Calculated properties

SevenNet-0 (machine-learned potential) predicts that a neutral vacant Pb site ($\mathrm{Va_{Pb}}$) (site 1 of 4) in triclinic Pb$_7$SeTe$_6$ [P$\bar{1}$] (28-atom host supercell, chemical potentials taken from the elemental phases) has a ΔE$_f$ of 0.97 eV.

OFR2 predicts that a neutral vacant Sb site ($\mathrm{Va_{Sb}}$) (site 3 of 5) in monoclinic Al$_6$AsSb$_5$ [Cm] (48-atom host supercell, chemical potentials taken from the elemental phases) (remark: doubtful: it includes the strain energy of another functional's geometry) has a ΔE$_f$ of 3.71 eV.

PET-MAD-S 1.6 (machine-learned potential) predicts that a neutral Cu self-interstitial ($\mathrm{Cu_{i}}$) in hexagonal CaY$_2$Cu$_6$ [P6/mmm] (27-atom host supercell, chemical potentials taken from the elemental phases) has a ΔE$_f$ of 0.57 eV.

WC gives a neutral Zn-on-Cd antisite in CdZn3Te4 [P1] (32-atom cell, from the pure elements) (remark: doubtful: it includes the strain energy of another functional's geometry) a ΔE$_f$ of 0.02 eV.